We ran HSE06 ΔSCF on r2SCAN+rVV10 geometries on an N atom (in C7H11NZr; bonded to 2 C and Zr; accepting an H bond from O) of the adsorbed product of the step O-H* + O-Zr(C5H5)(NMe2)2* → (O)2Zr(C5H5)(NMe2)* + HNMe2 (earlier: ZrCp(NMe2)3 binds at O-H and loses NMe2 as HNMe2) on amorphous SiO2 with 4.1 OH per nm² (coverage 0.69 per nm²) (remark: its lab check passed, but had no case like this; one small patch, and a learned potential made the glass; the surface is metastable, as it has a lower form; the product may have lower forms) and found that its N 1s XPS peak position on a binding-energy scale zeroed at the adsorbate-free surface's vacuum level and calibrated with one measured line is 403.92 eV.

When a surface N atom (bonded to H and 2 Si, and to Al of the adsorbate; donating an H bond to N; 1.0 Å below the adsorbate-free surface's top heavy atom) beside intact adsorbed AlCl3 on non-crystalline Si3N4 functionalized with NH2 at 4.3 groups/nm² and NH at 4.3 groups/nm² (coverage 0.86 per nm²) is calculated with HSE06 ΔSCF on r2SCAN+rVV10 geometries (remark: its lab check passed, but had no case like this; one small patch, and a learned potential made the glass; the surface is metastable, as it has a lower form), the N 1s XPS peak position on a binding-energy scale zeroed at the adsorbate-free surface's vacuum level and calibrated with one measured line is 402.53 eV and the nitrogen 1s core-electron binding energy shift (ΔCEBE) from the same level in the substrate is 1.46 eV.